DFT results

With r2SCAN, we obtain for La2Ir2Zn (C2/c) an optical dielectric constant (real part, 633 nm) of 2.9 and an Im(ε) at 633 nm of 20.